DFT results

## monoclinic RuGe₂ (C2/m, #12)
r2SCAN results
nearest-neighbour spacing d(Ge–Ge): 2.41 angstrom
shortest Ru–Ge distance: 2.48 angstrom